[r2SCAN meta-GGA] tetragonal sodium magnesium hydride (Na2MgH4) in I4/mmm, tetragonal: V/N = 12 A^3/atom
[GGA-PBEsol] BaSiTe3 in C2/m: lowest zone-center optical phonon frequency (negative if imaginary) = 21.31 cm^-1
[HSE06+BSE] Al3GaO4 in C2, +2% biaxial strain in the (001) plane: exciton binding energy (lowest direct state) = 0.675 eV, energy of the lowest optically active exciton = 3.095 eV, strong-absorption onset (α = 10 μm⁻¹) = 2.929 eV, reflectivity at 589 nm = 15.64 %, refractive index at a wavelength of 589 nm = 2.309
[PET-MAD-S 1.6 (machine-learned potential)] rhombohedral Sr3Sn2GeF18 in R32, rhombohedral: ΔH_f = -3.3 eV/atom